Formula  Space group  System  Theory  Remark  Result
trigonal MoSeTe  P3m1, no. 156  free-standing 2D crystal, 2L  HSE06@PBE  doubtful  electron affinity (EA) 4.40 eV
monoclinic PtSnS₂Se₂  Pm, no. 6  free-standing 2D crystal, 1-layer  r2SCAN meta-GGA  -  calculated bandgap energy 1.08 eV
BiNaS₂  -  film with its surfaces parallel to the (112̄0) planes, ≈8-Å-thick layer, film plane {110} in the underlying cubic frame  DFT (PBEsol)  -  electron affinity (EA) 3.03 eV
monoclinic Cd₂SeSO₈  Pm, no. 6  point defect Bi_Cd (site 2 of 2), substituted fraction x = 1/4  DFT (PBE)  -  cell length a 5.035 Å; cell length b 6.846 Å; cell length c 5.035 Å; doped-site bond distance d_avg, averaged over the 6 nearest neighbours 2.412 Å; relative variation of the volume per atom 4.960 %
rhombohedral ScInNP  R3m, no. 160  (112̄0) surface plane, thickness t = 3.8 Å  DFT (PBE)  -  VBM depth below vacuum 5.40 eV
TlPb  R-3m  (11-20) surface, 10.3 Å film  AM05  -  electronic density of states near the Fermi level (within about 0.2 eV) 0.407 states/eV per atom
trigonal Ga₃P₂As  P3m1, no. 156  (112̄0) surface plane, thickness t = 5.8 Å  PBEsol+D3  -  VBM depth below vacuum 5.29 eV
trigonal MoTiN₂  P3̄m1, no. 164  point defect C_N, substituted fraction x = 1/18  DFT (PBEsol)  -  electronic density of states near the Fermi level (within about 0.4 eV) 0.388 states/eV per atom
trigonal Cd₂SeTe  P3m1, no. 156  (112̄0) surface plane, thickness t = 6.7 Å  DFT (PBEsol)  -  specific surface energy 0.27 J m-2
Na3PS4  I-43m  -  DFT (PBEsol)  -  formation energy per atom -0.90 eV atom⁻¹
orthorhombic PtS₂  Pnnm, no. 58  (001) surface plane, thickness t = 7.4 Å  revPBE  -  electron affinity (EA) 3.99 eV
orthorhombic HfTiCrN₃  Imm2, no. 44  (010) surface plane, thickness t = 4.3 Å  HSE03  -  largest local spin magnetic moment μ_spin 3.423 μ_B
rhombohedral AuPt  R3̄m, no. 166  (112̄0) surface plane, thickness t = 8.4 Å  DFT (PBEsol)  -  work function Φ 5.29 eV
tetragonal Li₃Cl₂I  I4/mmm, no. 139  -  LAK  doubtful: it includes the strain energy of another functional's geometry  formation energy per atom -1.83 eV atom⁻¹
AlCo  -  film with its surfaces parallel to the (100) planes, ~8 Å thick, indexed on the ordered crystal's axes, outermost Al replaced by Ga  DFT (PBE)  -  magnetization M 0.36 μB per atom
monoclinic Cr₂Ti₃ZrN₆  P2/m, no. 10  point defect C_N (next to 4 Cr and 2 Ti), x_C = 8.33%  DFT (PBEsol)  -  cell length a 5.211 Å; cell length b 3.016 Å; cell length c 7.252 Å; doped-site bond distance d_avg, averaged over the 6 nearest neighbours 2.104 Å; relative variation of the volume per atom 0.420 %